AsTe (space group I4/mmm, #139) | DFT-LDA | formation energy 0.08 eV per atom
P2Te3 (space group C2/m) | HSE06+D3(BJ) | formation energy 0.13 eV per atom
ZnInGaSe3Te (space group P1, #1) | AM05 (remark: doubtful: it includes the strain energy of another functional's geometry) | formation energy -0.52 eV per atom
BaCa2Y (space group P4/mmm, #123) | HSE06 hybrid DFT | formation energy 0.12 eV per atom
Na2MgSiS4 (space group I-42m, #121) | r2SCAN meta-GGA | formation energy -1.29 eV per atom
ordered Ba0.75Ca0.25S (space group P4/mmm, #123) | r2SCAN meta-GGA | formation energy -2.39 eV per atom
PbCd2S2Se (space group Cmc21, #36) | DFT-LDA (remark: doubtful: it includes the strain energy of another functional's geometry) | formation energy -0.51 eV per atom
Rh2SnPb3 (space group Pn-3m) | r2SCAN meta-GGA | formation energy -0.15 eV per atom